DFT results

Task: estimate the DFT-PBEsol result for β-Zn2P2O7 [C2/m].
Answer: highest Γ-point phonon frequency of the simulation cell 1091 1/cm